Computed values

clean W(110) surface, reaction HfCp2Cl2 → C10H9Cl2Hf* + H* (by C-H scission; HfCp2Cl2 = dichlorobis(cyclopentadienyl)hafnium) at a full inhibitor layer of aniline (bound by aniline → C6H6N* + ½ H2; 2.7 per nm²), less one molecule per cell,, A = 1.48 nm², P = 10 Pa by transition-state theory on rev-vdW-DF2//r2SCAN+rVV10 (remark: not checked against measurements; assumes that the H is carried off; with estimated vibrations) → log10 of net reaction events per site per second at 150 °C, disregarding competing reactions 4.1, log10 of net reaction events per site per second at 250 °C, disregarding competing reactions 4.0, log10 of net reaction events per site per second at 350 °C, disregarding competing reactions 3.6
clean Cu(111) surface, reaction [C6H6O3P]* + HfCl4 → Cl* + [C6H6O3P]HfCl3* at a full inhibitor layer of phenylphosphonic acid (bound by PhPO3H2 → PC6H6O3* + ½ H2; 4.7 per nm²), A = 1.48 nm², P = 10 Pa by transition-state theory on optB88-vdW//r2SCAN+rVV10 (remark: not checked against measurements; a higher saddle may lie on the way; from a constrained structure, not a true saddle; includes a rearrangement of the surface; the product can fall back, so it assumes a further step that takes 1 s; with estimated vibrations) → log10 of net reaction events per site per second at 150 °C, disregarding competing reactions -17.7, log10 of net reaction events per site per second at 250 °C, disregarding competing reactions -16.8, log10 of net reaction events per site per second at 350 °C, disregarding competing reactions -16.2
bare TiN(100), reaction MoO2Cl2 → MoO2Cl* + Cl* at a full inhibitor layer of 1,3-diisopropylimidazol-2-ylidene (bound by IiPr → C9H15N2* + ½ H2; 1.7 per nm²), less one molecule per cell,, 1.78 nm² cell, gas at 10 Pa by transition-state theory on r2SCAN+rVV10 (remark: not checked against measurements; its electronic state is in doubt; the product can fall back, so it assumes a further step that takes 1 s; with estimated vibrations) → log10 of net reaction events per site per second at 250 °C, disregarding competing reactions -5.1, log10 of net reaction events per site per second at 400 °C, disregarding competing reactions -3.7, log10 of net reaction events per site per second at 550 °C, disregarding competing reactions -2.9
hydroxyl-covered hexagonal La<sub>2</sub>O<sub>3</sub>(0001) (OH coverage 10.0 nm⁻²), reaction [C6H6N]* + MoO2Cl2 → Cl* + [C6H6N]MoO2Cl at a full inhibitor layer of aniline (bound by aniline + OH* → C6H6N* + H2O; 3.3 per nm²), A = 1.20 nm², P = 10 Pa by transition-state theory on rev-vdW-DF2//r2SCAN+rVV10 (remark: not checked against measurements; from a constrained structure, not a true saddle; other bonds change too; the constraint may raise the top; the separated products may be too high; the slab has a lower form; the surface has many forms, and lower ones may exist; with estimated vibrations) → log10 of net reaction events per site per second at 250 °C, disregarding competing reactions -1.3, log10 of net reaction events per site per second at 400 °C, disregarding competing reactions -1.3, log10 of net reaction events per site per second at 550 °C, disregarding competing reactions -1.3